Simulation summary

crystal; space group; method; remark; result
TiMnCoSn; F-43m; DFT-PBEsol; -; lowest optical phonon at the zone centre (negative if imaginary) 226.3 cm⁻¹
Tm2O2Te; P-3m1; DFT-HSE06; doubtful: the run may have ended in a false, metastable or unconverged electronic or spin state; "density of states within about 0.2 eV of the Fermi level 1.016 states/eV per atom; spin polarisation near the Fermi level -88.63 %; largest spin moment on one atom 1.672 μB"